Computed values

1. orthorhombic In5As3Se3 (Pmm2, orthorhombic): r²SCAN+rVV10 electron density of states mass 0.079 m_e, effective density of conduction states at 300 K 5.6e+17 per cm³, distance to the next conduction band 1.41 eV, hole mass 1.0 m_e, hole density of states mass 2.1 m_e, effective density of valence states at 300 K 7.6e+19 per cm³
2. CsLiMnCl4 (P21/m): r²SCAN+U+rVV10 electron density of states mass 2.1 m_e, effective density of conduction states at 300 K 7.5e+19 per cm³, distance to the next conduction band of its spin 0.05 eV, hole mass 2.8 m_e, hole density of states mass 6.3 m_e, effective density of valence states at 300 K 4e+20 per cm³
3. orthorhombic RbY(TeO3)2 (Pnma, orthorhombic): DFT (r2SCAN) electron density of states mass 1.9 m_e, effective density of conduction states at 300 K 6.4e+19 per cm³, distance to the next conduction band 0.03 eV, hole mass 1.8 m_e, hole density of states mass 2.1 m_e, effective density of valence states at 300 K 7.5e+19 per cm³
4. orthorhombic Cs2Pd3Se4 (Fmmm, orthorhombic): r²SCAN+rVV10 electron density of states mass 2.6 m_e, effective density of conduction states at 300 K 1.1e+20 per cm³, distance to the next conduction band 0.28 eV, hole mass 1.9 m_e, hole density of states mass 4.0 m_e, effective density of valence states at 300 K 2e+20 per cm³
5. KCu2Sc3Se6 (C2/m): DFT (r2SCAN) electron density of states mass 2.3 m_e, effective density of conduction states at 300 K 8.9e+19 per cm³, distance to the next conduction band 0.41 eV, hole mass 0.48 m_e, hole density of states mass 0.67 m_e, effective density of valence states at 300 K 1.4e+19 per cm³
6. monoclinic SrSeS2 (C2/c, monoclinic): r²SCAN+rVV10 electron density of states mass 0.58 m_e, effective density of conduction states at 300 K 1.1e+19 per cm³, distance to the next conduction band 0.17 eV, hole mass 2.1 m_e, hole density of states mass 5.0 m_e, effective density of valence states at 300 K 2.8e+20 per cm³
7. In2PoSe2 (I41md): r²SCAN+rVV10 electron density of states mass 0.17 m_e, effective density of conduction states at 300 K 1.7e+18 per cm³, distance to the next conduction band 0.60 eV, hole mass 2.0 m_e, hole density of states mass 2.8 m_e, effective density of valence states at 300 K 1.2e+20 per cm³
8. hexagonal La3CoWO6S3 (P6_3/m, hexagonal): DFT (r2SCAN) electron density of states mass 8.8 m_e, effective density of conduction states at 300 K 6.5e+20 per cm³, distance to the next conduction band 0.00 eV, hole mass 13 m_e, hole density of states mass 11 m_e, effective density of valence states at 300 K 8.7e+20 per cm³
9. rhombohedral Na2PbV2O7 (R32, rhombohedral): DFT (r2SCAN) electron density of states mass 12 m_e, effective density of conduction states at 300 K 9.8e+20 per cm³, distance to the next conduction band 0.00 eV, hole mass 4.1 m_e, hole density of states mass 3.8 m_e, effective density of valence states at 300 K 1.9e+20 per cm³
10. monoclinic RbCrSbCl6 (C2, monoclinic): r²SCAN+U+rVV10 electron density of states mass 7.2 m_e, effective density of conduction states at 300 K 4.9e+20 per cm³, distance to the next conduction band of its spin 0.72 eV, hole density of states mass 22 m_e, effective density of valence states at 300 K 2.6e+21 per cm³, distance to the next valence band of its spin 0.70 eV
11. C5H12ClNO (P21/c): r²SCAN+rVV10 electron density of states mass 1.9 m_e, effective density of conduction states at 300 K 6.8e+19 per cm³, distance to the next conduction band 0.00 eV, hole mass 8.3 m_e, hole density of states mass 7.7 m_e, effective density of valence states at 300 K 5.4e+20 per cm³
12. Ag2TcBr6 (R-3): r²SCAN+rVV10 electron density of states mass 5.3 m_e, effective density of conduction states at 300 K 3e+20 per cm³, distance to the next conduction band of its spin 0.05 eV, hole mass 4.2 m_e, hole density of states mass 6.3 m_e, effective density of valence states at 300 K 3.9e+20 per cm³
13. trigonal CsRb3Cr2O8 (P-3m1, trigonal): DFT (r2SCAN) electron density of states mass 8.7 m_e, effective density of conduction states at 300 K 6.5e+20 per cm³, distance to the next conduction band 0.04 eV, hole mass 8.0 m_e, hole density of states mass 10 m_e, effective density of valence states at 300 K 8.4e+20 per cm³
14. cubic Be4B6O12Se (I-43m, cubic): DFT (r2SCAN) electron density of states mass 0.67 m_e, effective density of conduction states at 300 K 1.4e+19 per cm³, distance to the next conduction band 0.66 eV, hole mass 3.7 m_e, hole density of states mass 21 m_e, effective density of valence states at 300 K 2.5e+21 per cm³
15. Rb3WF8 (Cmc21): r²SCAN+U electron density of states mass 20 m_e, effective density of conduction states at 300 K 2.2e+21 per cm³, distance to the next conduction band of its spin 0.00 eV, distance to the conduction bottom of the other spin 0.59 eV, hole density of states mass 13 m_e, effective density of valence states at 300 K 1.2e+21 per cm³
16. orthorhombic C12H14Cl2N2 (Pnnm, orthorhombic): r²SCAN+rVV10 electron density of states mass 6.5 m_e, effective density of conduction states at 300 K 4.1e+20 per cm³, distance to the next conduction band 0.00 eV, hole mass 12 m_e, hole density of states mass 17 m_e, effective density of valence states at 300 K 1.7e+21 per cm³
17. Tb2Se3 (Pnma): DFT (r2SCAN) electron density of states mass 0.43 m_e, effective density of conduction states at 300 K 7.1e+18 per cm³, distance to the next conduction band 0.78 eV, hole mass 0.64 m_e, hole density of states mass 0.73 m_e, effective density of valence states at 300 K 1.6e+19 per cm³
18. TlBaClF4 (C2/m): DFT (r2SCAN) electron density of states mass 1.0 m_e, effective density of conduction states at 300 K 2.6e+19 per cm³, distance to the next conduction band 0.65 eV, hole mass 33 m_e, hole density of states mass 16 m_e, effective density of valence states at 300 K 1.7e+21 per cm³
19. orthorhombic Fr5HCl4 (Immm, orthorhombic): r²SCAN+rVV10 electron density of states mass 0.83 m_e, effective density of conduction states at 300 K 1.9e+19 per cm³, distance to the next conduction band 0.38 eV, hole mass 2.6 m_e, hole density of states mass 4.1 m_e, effective density of valence states at 300 K 2.1e+20 per cm³
20. triclinic C24H24N2O2 (P-1, triclinic): r²SCAN+rVV10 electron density of states mass 8.2 m_e, effective density of conduction states at 300 K 5.8e+20 per cm³, distance to the next conduction band 0.89 eV, hole mass 4.6 m_e, hole density of states mass 4.3 m_e, effective density of valence states at 300 K 2.2e+20 per cm³
21. monoclinic RaSeF (C2/m, monoclinic): r²SCAN+rVV10 electron density of states mass 2.1 m_e, effective density of conduction states at 300 K 7.8e+19 per cm³, distance to the next conduction band 1.91 eV, hole mass 2.2 m_e, hole density of states mass 5.7 m_e, effective density of valence states at 300 K 3.4e+20 per cm³
22. CsSrPrBr6 (P-31c): r²SCAN+rVV10 electron density of states mass 14 m_e, effective density of conduction states at 300 K 1.4e+21 per cm³, distance to the next conduction band 0.00 eV, hole mass 4.4 m_e, hole density of states mass 11 m_e, effective density of valence states at 300 K 9.2e+20 per cm³
23. monoclinic YScO2(O2) (Cm, monoclinic): DFT (r2SCAN) electron density of states mass 6.4 m_e, effective density of conduction states at 300 K 4e+20 per cm³, distance to the next conduction band 0.15 eV, hole mass 2.1 m_e, hole density of states mass 3.9 m_e, effective density of valence states at 300 K 1.9e+20 per cm³
24. rhombohedral Rb2Ag2MgCl6 (R-3m, rhombohedral): r²SCAN+rVV10 electron density of states mass 0.40 m_e, effective density of conduction states at 300 K 6.3e+18 per cm³, distance to the next conduction band 1.22 eV, hole mass 2.7 m_e, hole density of states mass 9.7 m_e, effective density of valence states at 300 K 7.5e+20 per cm³